| formula | space group | case | method | result |
|---|---|---|---|---|
| SrTi2Bi2O | P4/mmm | - | r²SCAN+rVV10 | mass density 7.48 g/cm^3; ΔE vs. competing phases 28 meV/atom; E_coh 4.66 eV/atom; D(EF) 0.22 per eV per atom |
| monoclinic Zr₄C₂O | C2/m | - | r2SCAN meta-GGA | modulus of elasticity in shear 112 GPa; tensile modulus 276 GPa |
| trigonal V₂Ca₄O₉ | P3̄c1 | - | r2SCAN meta-GGA | calculated electronic band gap 2.4 eV |
| AgZnGaS3 | I-42d | elements: metals | r²SCAN+rVV10 | minimum site-exchange energy of two unlike atoms 0.13 eV |